Simulation summary

scalar-relativistic CCSD(T) gives an isolated pair of neutral C and Cs atoms (lowest electronic state found, classical scattering by the repulsive part of the potential, by centre-of-mass energy) (remark: not checked against measurements) a diffusion cross section at 100 eV of 3.16 Å², a diffusion cross section at 300 eV of 1.76 Å², a diffusion cross section at 1000 eV of 0.815 Å² and a diffusion cross section at 3000 eV of 0.351 Å².
scalar-relativistic CCSD(T) predicts that an isolated system of one neutral fluorine atom and one neutral zirconium atom (vs. E_cm, classical scattering on the repulsive part of V(r), lowest state found) (remark: not checked against measurements) has a diffusion cross section at 100 eV of 2.71 Å², a diffusion cross section at 300 eV of 1.66 Å² and a diffusion cross section at 1000 eV of 0.842 Å².